First-principles data

## orthorhombic Zn$_2$Co$_3$Fe (Cmmm)
r2SCAN results
ħω_p: 2.79 eV
r.m.s. Fermi speed: 2.30 ×10⁵ m/s
product of resistivity and mean free path: 17.5 ×10⁻¹⁶ Ω m²
smallest intraband plasma frequency: 1.87 eV
highest plasma frequency ω$_p$ in any direction: 3.55 eV
product of resistivity and electron mean free path along the most favourable axis: 11.8 ×10⁻¹⁶ Ω m²

## cubic ordered Hf$_{0.5}$Ti$_{0.5}$Mo$_2$ (F$\bar{4}$3m)
r2SCAN results
ħω_p: 5.06 eV
r.m.s. Fermi speed: 5.88 ×10⁵ m/s
product of resistivity and mean free path: 12.1 ×10⁻¹⁶ Ω m²

## BaScZn4 (P6/mmm)
r2SCAN results
ħω_p: 3.10 eV
r.m.s. Fermi speed: 4.39 ×10⁵ m/s
product of resistivity and mean free path: 26.4 ×10⁻¹⁶ Ω m²
smallest intraband plasma frequency: 1.28 eV
highest plasma frequency ω$_p$ in any direction: 3.69 eV
product of resistivity and electron mean free path along the most favourable axis: 19.3 ×10⁻¹⁶ Ω m²

## orthorhombic Ir$_2$Mg$_5$Sr (Immm)
r2SCAN results
ħω_p: 4.26 eV
r.m.s. Fermi speed: 6.56 ×10⁵ m/s
product of resistivity and mean free path: 19.2 ×10⁻¹⁶ Ω m²
smallest intraband plasma frequency: 3.95 eV
highest plasma frequency ω$_p$ in any direction: 4.50 eV
product of resistivity and electron mean free path along the most favourable axis: 16.5 ×10⁻¹⁶ Ω m²

## monoclinic Bi$_2$Y$_4$AsS (P2/m)
r2SCAN+rVV10 results
ħω_p: 3.42 eV
r.m.s. Fermi speed: 6.68 ×10⁵ m/s
product of resistivity and mean free path: 28.3 ×10⁻¹⁶ Ω m²
smallest intraband plasma frequency: 3.18 eV
highest plasma frequency ω$_p$ in any direction: 3.57 eV
product of resistivity and electron mean free path along the most favourable axis: 26.4 ×10⁻¹⁶ Ω m²

## hexagonal SnRuHf (P$\bar{6}$2m)
r2SCAN results
ħω_p: 1.27 eV
r.m.s. Fermi speed: 2.09 ×10⁵ m/s
product of resistivity and mean free path: 79.1 ×10⁻¹⁶ Ω m²
smallest intraband plasma frequency: 1.23 eV
highest plasma frequency ω$_p$ in any direction: 1.34 eV
product of resistivity and electron mean free path along the most favourable axis: 73.7 ×10⁻¹⁶ Ω m²

## LaNb2Fe9 (R-3m)
r2SCAN results
ħω_p: 2.56 eV
r.m.s. Fermi speed: 2.22 ×10⁵ m/s
product of resistivity and mean free path: 18.2 ×10⁻¹⁶ Ω m²
smallest intraband plasma frequency: 2.43 eV
highest plasma frequency ω$_p$ in any direction: 2.63 eV
product of resistivity and electron mean free path along the most favourable axis: 17.6 ×10⁻¹⁶ Ω m²

## cubic Sn$_3$Eu (Pm$\bar{3}$m)
r2SCAN results
ħω_p: 4.22 eV
r.m.s. Fermi speed: 7.78 ×10⁵ m/s
product of resistivity and mean free path: 23.1 ×10⁻¹⁶ Ω m²

## monoclinic Bi$_3$AuNi (C2/m)
r2SCAN results
ħω_p: 4.29 eV
r.m.s. Fermi speed: 6.70 ×10⁵ m/s
product of resistivity and mean free path: 18.5 ×10⁻¹⁶ Ω m²
smallest intraband plasma frequency: 3.32 eV
highest plasma frequency ω$_p$ in any direction: 5.28 eV
product of resistivity and electron mean free path along the most favourable axis: 12.3 ×10⁻¹⁶ Ω m²

## rhombohedral In$_4$AgPt$_2$ (R$\bar{3}$m)
r2SCAN results
ħω_p: 6.01 eV
r.m.s. Fermi speed: 8.82 ×10⁵ m/s
product of resistivity and mean free path: 12.7 ×10⁻¹⁶ Ω m²
smallest intraband plasma frequency: 4.51 eV
highest plasma frequency ω$_p$ in any direction: 6.63 eV
product of resistivity and electron mean free path along the most favourable axis: 10.9 ×10⁻¹⁶ Ω m²

## trigonal Be$_8$W$_3$Nb (P3m1)
r2SCAN results
ħω_p: 3.54 eV
r.m.s. Fermi speed: 4.55 ×10⁵ m/s
product of resistivity and mean free path: 18.6 ×10⁻¹⁶ Ω m²
smallest intraband plasma frequency: 2.81 eV
highest plasma frequency ω$_p$ in any direction: 4.67 eV
product of resistivity and electron mean free path along the most favourable axis: 10.8 ×10⁻¹⁶ Ω m²

## orthorhombic Zn$_5$AuLa$_2$ (Cmcm)
r2SCAN results
ħω_p: 3.31 eV
r.m.s. Fermi speed: 3.84 ×10⁵ m/s
product of resistivity and mean free path: 18.2 ×10⁻¹⁶ Ω m²
smallest intraband plasma frequency: 2.44 eV
highest plasma frequency ω$_p$ in any direction: 3.91 eV
product of resistivity and electron mean free path along the most favourable axis: 13.3 ×10⁻¹⁶ Ω m²